DFT results

Q: What does r²SCAN+U+rVV10 give for monoclinic Co(OH)$_2$ (C2/m, No. 12)?
A: The calculated single-layer band gap is 2.21 eV.

Task: estimate the HSE06 result for Sb (R-3m).
Answer: calculated single-layer band gap 1.76 eV